## tetragonal HfY4N5 (space group I4/m)
PET-MAD-S 1.6 (machine-learned potential) results
E_f: -2.01 eV per atom

## rhombohedral Ni5CoFe (space group R3m)
PET-OMat-S (machine-learned potential) results
E_f: -0.01 eV per atom